SnAl5Ba5(0001) surface (P-6m2), terminated by Ba over BaAl / DFT (r2SCAN) / work function: 2.21 eV
Al2SiO(110) surface (I-42d), terminated by SiO over Al / DFT (r2SCAN) / work function: 3.87 eV
NiScSi3(131) surface (Cmmm), terminated by NiSi3 over 2 Sc / DFT (r2SCAN) / work function: 4.40 eV
Ga6Mn2Hf3(010) surface (Pmmn), terminated by HfGa4 over Ga / DFT (r2SCAN) / work function: 4.43 eV